LiNaB2N2H10 (space group P-1), O_{N} center, site 2i at 0.49 0.22 0.12 / r²SCAN with HSE06 band edges / (1+/1−) CTL above the VBM: 2.85 eV / (1+/1−) CTL below the CBM: 2.71 eV
Zn4SeS3 (space group P-43m), Se_{Zn} center / hybrid DFT (HSE06) / zero-phonon line for hole capture in charge state -1: 2.19 eV / relaxation energy E_rel (hole capture, initial charge -1): 1.39 eV / average phonon energy ⟨ħω⟩ for hole trapping at a defect of charge -1: 15 meV / lower bound on the Huang–Rhys factor S for hole capture in charge state -1: 94.1 / classical NMP hole-capture barrier (initial charge state -1): 0.11 eV / E_em (radiative h⁺ capture, initial charge -1): 0.80 eV
Ba3Bi2P4O16 (100) surface (space group C2/c), Ba-terminated, with O beneath, from the bulk band edges / DFT (r2SCAN) / EA: 1.35 eV
Pd0.533Cu0.467RhO2 (space group R-3m), random solid solution / DFT (r2SCAN) / mean Cu–O NN distance: 1.86 angstrom / mean Pd–O NN distance: 1.98 angstrom